r2SCAN+rVV10 run on bare m-HfO2(-111) surface, surface O atom (bonded to 2 Hf, and to Si of the adsorbate; 0.1 Å above the adsorbate-free surface's top heavy atom) beside reacted SiH2(NHtBu)2 (split into C4H12NSi (on Hf and O) and C4H10N (on Hf)), coverage 0.76 per nm² (remark: other products may be lower) finished: shortest O–Hf bond = 2.14 angstrom, longest O–Hf bond length = 2.27 angstrom, O–Si bond length to the adsorbate = 1.61 angstrom